{"compound": "BHCl2* → BHCl* + Cl* on Mo(110)", "method": "r2SCAN+rVV10//rev-vdW-DF2", "remark": "the same calculation in rev-vdW-DF2 missed its lab check", "activation barrier from the adsorbed reactant [eV]": 0.03, "energy of the transition state relative to the gas-phase reactant [eV]": -2.61}